Computed values

bare α-Al2O3(0001), surface Al atom (bonded to 3 O, and to C of the adsorbate; 0.5 Å above the adsorbate-free surface's top heavy atom) beside reacted ZrCp(NMe2)3 (split into C6H18N3Zr (on Al and O) and C5H5 (on Al)), coverage 0.73 per nm² | PBEsol ΔSCF on r²SCAN+rVV10 geometries (remark: its lab check passed, but had no case like this; other products may be lower) | core-level Al 2p3/2 binding-energy shift (relative to the substrate's own line) -1.08 eV